{"formula": "short-circuited TiN(111)/HfO2(001)/TiN(111) capacitor with a polar Pca2_1 film and Ti-terminated electrodes", "case": "8 cation planes thick, rock-salt TiN strained to fit the film, abrupt single-domain model, polarization counted from cubic fluorite, with 1/2 O removed and 1/2 N added for each outermost cation at its top interface, polarized away from the top interface", "xc": "RPBE on r²SCAN+rVV10 geometries", "remark": "not checked against measurements", "n-type Schottky barrier shift at the top interface with respect to the stoichiometric case [eV]": 0.39}
{"formula": "orthorhombic (Pca2_1) HfO2(111) ferroelectric capacitor with Ru(0001) electrodes at zero bias", "case": "6 cation planes thick, hcp Ru strained to fit the film, abrupt single-domain model, polarization counted from cubic fluorite, with 1 O removed for each outermost cation at its top interface, polarized away from the top interface", "xc": "RPBE on r²SCAN+rVV10 geometries", "remark": "not checked against measurements", "n-type Schottky barrier shift at the top interface with respect to the stoichiometric case [eV]": -0.22}
{"formula": "short-circuited TiN(111)/Hf0.5Zr0.5O2(001)/TiN(111) capacitor with a polar Pca2_1 film and N-terminated electrodes", "case": "cation-ordered alloy, 8 cation planes thick, rocksalt TiN coherently strained to the film, sharp interfaces, no domain walls, P with respect to cubic fluorite, hydrogen excess of 1/2 per outermost cation at the upper interface, P away from that interface", "xc": "r²SCAN+rVV10", "remark": "not checked against measurements; an electrode reconstructed; an electrode reconstructed in the reference capacitor", "n-type Schottky barrier shift at the top interface with respect to the stoichiometric case [eV]": -0.72}
{"formula": "orthorhombic (Pca2_1) Hf0.5Zr0.5O2(001) ferroelectric capacitor with W(110) electrodes at zero bias", "case": "8 cation planes thick, ordered alloy, bcc W strained to the film, abrupt single-domain model, polarization referenced to cubic fluorite, at the top interface all outermost cations replaced by Nb and 1/2 O added per outermost cation, P pointing away from the top interface", "xc": "TASK on r²SCAN+rVV10 geometries", "remark": "not checked against measurements", "n-type Schottky barrier shift at the top interface with respect to the stoichiometric case [eV]": 0.17}
{"formula": "polar o-phase (Pca21) Hf0.5Zr0.5O2 (111) layer between two grounded Pt (111) contacts", "case": "6 cation planes thick, ordered alloy, fcc Pt strained to fit the film, abrupt single-domain model, polarization counted from cubic fluorite, with Si in place of all the outermost cations at its top interface, polarized away from the top interface", "xc": "RPBE on r²SCAN+rVV10 geometries", "remark": "not checked against measurements; an electrode reconstructed; rough, as the potential in the film isn't linear; the film became distorted at an interface; an electrode reconstructed in the reference capacitor", "n-type Schottky barrier shift at the top interface with respect to the stoichiometric case [eV]": 1.09}